Computed values

We ran PBEsol on the (001) surface of PdAu4 (C2/m) (6.0 Å film) and found that its theoretical energy band gap is 0.00 eV.
When the (010) surface of TiPtSi2 (Pmc21) (14.0 Å film) is calculated with r2SCAN, the theoretical energy band gap is 0.00 eV.
When BiSbBr6 (C2) is calculated with PET-MAD-S 1.6+D3(BJ) (machine-learned potential), the Voigt–Reuss–Hill shear modulus is 7.07 GPa, the E_Hill is 17.93 GPa and the isotropic Poisson ratio (VRH) is 0.268.
We ran PBEsol on the TiHfN (110) surface (Pmn2_1) (8.0 Å thin film) and found that its work function is 3.14 eV.